DFT results

tetragonal Pd7 W1 (space group I4/mmm), Cu atom occupying a Pd lattice site (next to 8 Pd and 4 W), with 14.3% copper by DFT-PBEsol -> density of states within about 0.4 eV of the Fermi level 0.928 states/eV per atom
trigonal S4 Se2 Sn3 (space group P3m1), Sb atom occupying a Se lattice site (site 1 of 2), with 12.5% antimony by DFT (LDA) (remark: doubtful) -> net spin moment of the cell 0.229 μB, largest spin moment on one atom 0.056 μB
tetragonal Ca1 Cu2 Zr1 (space group P4/mmm), neutral Cu antisite on the Zr site, 32-site supercell, all Δμ = 0 relative to the elemental phases by DFT (LDA) (remark: doubtful: it includes the strain energy of another functional's geometry) -> formation energy 1.3 eV
trigonal Co2 Ga4 Hf3 (space group P3), neutral Hf antisite on the Ga site (12-fold site), 27-atom simulation cell by DFT (LDA) -> density of states within about 0.4 eV of the Fermi level 0.510 states/eV per atom
orthorhombic As1 Co1 Nb1 (space group Pnma), neutral Nb vacancy defect, 24-atom simulation cell by DFT-r2SCAN -> mean outward shift of the defect site's first shell of neighbours -0.030 Å, largest shift of a host atom 0.279 Å
In2PBi (space group I-42d), (110) surface, 8.9 Å film by PET-OMat-S+D3(BJ) (machine-learned potential) -> surface energy 0.6 J/m²
rhombohedral Mn1 Ni1 S1 Te1 (space group R3m) by r2SCAN+rVV10 -> lattice constant a 3.900 Å, lattice constant c 18.62 Å
trigonal Ag1 Au1 Pd1 Sn1 (space group P3m1) by DFT-PBEsol -> volume 18 Å³ per atom
MgZrNi2 (space group Amm2), (010) surface, 5.0 Å film by r2SCAN+rVV10 -> surface energy 1.9 J/m²
CaAg2SnS4 (space group I-42m), (100) surface, 9.2 Å film by DFT-HSE06 -> ionization potential 6.3 eV
rhombohedral Ba1 Ca1 Ga1 Ir1 (space group R3m) by r2SCAN+SOC -> density of states within about 0.4 eV of the Fermi level 0.775 states/eV per atom
trigonal C4 Mo1 Ta2 W1 (space group P3m1), (11-20) face, 4.4 Å slab by DFT-PBEsol -> surface energy 3.4 J/m²
hexagonal In7 Sn3 (space group P6_3mc), Hg atom occupying an In lattice site (6-fold site), substitution level 1/28 by DFT-PBEsol -> substitution energy -0.2 eV
Zr3NbAl12 (space group P4mm), neutral Zr vacancy (site 1 of 3), 64-atom cell, from the pure elements by DFT-HSE06 (remark: doubtful: it includes the strain energy of another functional's geometry) -> formation energy 2.8 eV
Cd3ZnS3Te (space group Pm) by PET-MAD-S 1.6 (machine-learned potential) -> bulk modulus 56 GPa
rhombohedral N3 Y4 (space group R-3m) by DFT-r2SCAN -> volume 17 Å³ per atom